First-principles data

Formula & Case & Theory & Remark & Result \\
\hline
reaction Ti(CH3CH(CH3)O)3(NH2)* → Ti(CH3CH(CH3)O)2(NH2)* + CH3CH(CH3)O* on N/Ti-terminated TiN(100) & - & harmonic transition-state theory on r2SCAN+rVV10//rev-vdW-DF2 & the same calculation in rev-vdW-DF2 missed its lab check on barriers & log10(k$_{1}$/s⁻¹), forward step, T = 200 °C -5.6; log10(k$_{1}$/s⁻¹), forward step, T = 300 °C -2.3; log10(k$_{1}$/s⁻¹), forward step, T = 400 °C 0.0; log10 of the reverse rate coefficient in s⁻¹ per surface site at 300 °C, for unit coverages of the reacting species 8.1 \\
O vacancy in the vicinity of the a-InGaZn$_{4}$O$_{7}$/a-Al$_{2}$O$_{3}$ interface & d$_{int}$ = 2.2 Å (in a-InGaZn$_{4}$O$_{7}$, from interface #1) & TASK & one site in one model; a metastable level in HSE06; the glass itself may hold the carrier; the same calculation in HSE06 missed its lab check & +1/0 CTL referenced to the VBM of amorphous InGaZn$_{4}$O$_{7}$ 0.60 eV \\